{"compound": "orthorhombic Sc₂AlN₃", "space_group": "Immm", "system": "(001) biaxial strain, ε = -1.5%", "method": "DFT (PBEsol)", "remark": "doubtful: the gap is so narrow that the bands may be inverted", "hole eff. mass (directional harmonic avg.) [m₀]": 0.392}
{"compound": "rhombohedral MgZnO₂", "space_group": "R-3m", "method": "DFT-LDA", "hole eff. mass (directional harmonic avg.) [m₀]": 1.085}